Simulation summary

Q: What does rev-vdW-DF2 give for an ordered monolayer of the carboxylic acid C11H5F17O2 (R-COOH → RCOO* + H*, R = 1H,1H,2H,2H-perfluorodecyl, H* on a surface anion) on pristine (-111) facet of monoclinic-phase ZrO2 (Γ = 3.38 molecules nm⁻², 3/cell) (remark: this kind of calculation missed its lab check)?
A: The molecular layer thickness, taken as the vertical distance from the uncoated surface's top atom to the layer's top atom, H not counted is 13.4 Å.